compound  case  method  remark  result
amorphous indium gallium zinc oxide with an atomic ratio of In:Ga:Zn = 1:4:1  Ga atom (bonded to 4 O; 3.77 Å from the defect) at an O vacancy (charge 0; the missing O was bonded to 1 In, 2 Ga and 1 Zn; nearest metals Ga at 1.5 Å, Zn at 1.7 Å, Ga at 2.3 Å, In at 2.3 Å and Ga at 3.5 Å)  LAK on r2SCAN geometries  such values missed their lab check; a learned potential made the glass  quadrupole coupling C_Q of ⁷¹Ga -15.7 MHz
gallium zinc oxide (amorphous, 1 Ga per 1 Zn)  Ga atom (bonded to 4 O; 3.36 Å from the defect) at interstitial H (charge -1; as H on metal; nearest metals Zn at 1.6 Å, Zn at 1.8 Å, Ga at 3.1 Å, Ga at 3.2 Å and Zn at 3.3 Å)  LAK on r2SCAN geometries  such values missed their lab check; a learned potential made the glass; usually not the lowest form at this charge  quadrupole coupling C_Q of ⁷¹Ga 16.2 MHz
amorphous Ga-Zn oxide (Ga:Zn = 5:1)  Ga atom (bonded to 4 O; 3.95 Å from the defect) at interstitial H (charge -1; as a hydroxyl; nearest metals Ga at 2.2 Å, Zn at 2.5 Å, Ga at 2.5 Å, Ga at 2.7 Å and Ga at 3.1 Å)  HSE06 on r2SCAN geometries  such values missed their lab check; a learned potential made the glass; metals trap two of the electrons; includes a lasting rearrangement of the glass  quadrupole coupling C_Q of ⁷¹Ga -21.7 MHz
indium gallium oxide (amorphous, 1 In per 2 Ga)  Ga atom (bonded to 5 O at 1.86 to 2.09 Å), defect-free, melt-quenched sample 8  HSE06 on r2SCAN geometries  such values missed their lab check; a learned potential made the glass  quadrupole coupling C_Q of ⁷¹Ga 12.7 MHz
indium gallium oxide (amorphous, 1 In per 1 Ga)  Ga atom (bonded to 4 O; to 5 O without the defect; 2.15 Å from the defect) at an O vacancy holding one H (charge +1; as H on metal; the missing O was bonded to 1 In and 2 Ga; nearest metals Ga at 1.6 Å, In at 2.1 Å, Ga at 2.1 Å, In at 3.5 Å and Ga at 3.7 Å)  LAK on r2SCAN geometries  such values missed their lab check; a learned potential made the glass  quadrupole coupling C_Q of ⁷¹Ga -10.5 MHz
amorphous In-Ga oxide (In:Ga = 1:5)  Ga atom (bonded to 6 O at 1.86 to 2.15 Å), defect-free, quenched sample 7  HSE06 on r2SCAN geometries  such values missed their lab check; a learned potential made the glass  quadrupole coupling C_Q of ⁷¹Ga -26.3 MHz
amorphous indium gallium zinc oxide with an atomic ratio of In:Ga:Zn = 3:2:1  Ga atom (neighbours O at 1.83, 1.85, 1.87 and 1.90 Å; nearest metal In at 3.11 Å; 2.25 Å from the defect) at interstitial H (charge +1; as a hydroxyl; nearest metals Ga at 2.2 Å, Ga at 2.4 Å, Zn at 2.5 Å, In at 3.0 Å and In at 3.0 Å)  HSE06 on r2SCAN geometries  such values missed their lab check; a learned potential made the glass  quadrupole coupling C_Q of ⁷¹Ga -24.4 MHz; field-gradient asymmetry η 0.26
InGaZnO₄ (amorphous)  Ga atom (bonded to 6 O; 3.90 Å from the defect) at an O vacancy with one H 2.6 Å away (charge -1; as H on metal; the missing O was bonded to 1 In, 1 Ga and 1 Zn; the metals nearest to the vacant site are In at 1.5 Å, Ga at 1.6 Å, Ga at 2.6 Å, Ga at 3.5 Å and Ga at 3.6 Å)  LAK on r2SCAN geometries  such values missed their lab check; a learned potential made the glass; the structure isn't a minimum in HSE06; metals trap two of the electrons, and in HSE06 such forms are almost never as stable as charge +1  quadrupole coupling C_Q of ⁷¹Ga 12.0 MHz
amorphous indium gallium zinc oxide with an atomic ratio of In:Ga:Zn = 4:1:1  Ga atom (with a share of the trapped electrons; neighbours O at 1.85, 1.86 and 1.94 Å; nearest metal In at 2.70 Å; 1.84 Å from the defect) at an O vacancy holding one H (charge -1; as H on metal; the missing O was bonded to 2 In, 1 Ga and 1 Zn; nearest metals In at 1.7 Å, Ga at 1.8 Å, Zn at 2.3 Å, In at 2.5 Å and Zn at 3.8 Å)  HSE06 on r2SCAN geometries  such values missed their lab check; a learned potential made the glass; metals trap two of the electrons, and in HSE06 such forms are almost never as stable as charge +1  quadrupole coupling C_Q of ⁷¹Ga 18.7 MHz; field-gradient asymmetry η 0.38
Ga₂O₃ (amorphous)  Ga atom (bonded to 4 O at 1.81 to 1.89 Å), defect-free, melt-quenched sample 6  DFT (r2SCAN)  such values missed their lab check; a learned potential made the glass  quadrupole coupling C_Q of ⁷¹Ga -18.9 MHz; field-gradient asymmetry η 0.04
indium gallium oxide (amorphous, 2 In per 1 Ga)  Ga atom (bonded to 4 O; 3.98 Å from the defect) at an O vacancy (charge 0; the missing O was bonded to 4 In; nearest metals In at 1.7 Å, In at 1.9 Å, In at 2.3 Å, In at 2.4 Å and Ga at 3.5 Å)  HSE06 on r2SCAN geometries  such values missed their lab check; a learned potential made the glass; it may ionize in a larger cell; the sign means little, as η is near 1  quadrupole coupling C_Q of ⁷¹Ga -22.8 MHz
amorphous In-Ga-Zn oxide (In:Ga:Zn = 1:3:2)  Ga atom (neighbours O at 1.85, 1.85, 1.85 and 1.87 Å; nearest metal Zn at 3.10 Å; 3.13 Å from the defect) at interstitial H (charge +1; as a hydroxyl; nearest metals Ga at 2.4 Å, Zn at 2.6 Å, In at 3.0 Å, Ga at 3.1 Å and Zn at 3.3 Å)  LAK on r2SCAN geometries  such values missed their lab check; a learned potential made the glass  quadrupole coupling C_Q of ⁷¹Ga 10.3 MHz; field-gradient asymmetry η 0.45
gallium zinc oxide (amorphous, 2 Ga per 1 Zn)  Ga atom (bonded to 4 O; 2.76 Å from the defect) at an O vacancy holding one H (charge +1; as H on metal; the missing O was bonded to 3 Ga; nearest metals Ga at 1.8 Å, Ga at 1.9 Å, Ga at 2.8 Å, Ga at 3.5 Å and Ga at 3.7 Å)  HSE06 on r2SCAN geometries  such values missed their lab check; a learned potential made the glass; includes a lasting rearrangement of the glass  quadrupole coupling C_Q of ⁷¹Ga 15.1 MHz
amorphous indium gallium zinc oxide with an atomic ratio of In:Ga:Zn = 1:2:1  Ga atom (bonded to 5 O; to 4 O without the defect; 2.64 Å from the defect) at interstitial H (charge -1; as a hydroxyl; nearest metals Zn at 2.5 Å, Ga at 2.5 Å, Ga at 2.6 Å, Zn at 2.9 Å and Ga at 3.1 Å)  HSE06 on r2SCAN geometries  such values missed their lab check; a learned potential made the glass; it may ionize in a larger cell; metals trap two of the electrons, and in HSE06 such forms are almost never as stable as charge +1; includes a lasting rearrangement of the glass  quadrupole coupling C_Q of ⁷¹Ga 8.2 MHz
gallium zinc oxide (amorphous, 1 Ga per 2 Zn)  Ga atom (bonded to 4 O; 3.63 Å from the defect) at an O vacancy (charge 0; the missing O was bonded to 1 Ga and 3 Zn; nearest metals Ga at 1.4 Å, Zn at 2.0 Å, Zn at 2.4 Å, Zn at 2.5 Å and Ga at 3.4 Å)  HSE06 on r2SCAN geometries  such values missed their lab check; a learned potential made the glass; includes a lasting rearrangement of the glass  quadrupole coupling C_Q of ⁷¹Ga 14.9 MHz